Computed values

formula; space group; functional; calculated energy gap [eV]; observed
Co₅RhSc₄Sn₄; Pm, #6; HSE06; 0.00; -
SeZn; Pmmn, #59; GGA-PBEsol; 1.25; SeZn (sphalerite, F-43m): band gap 2.58 eV (at Γ)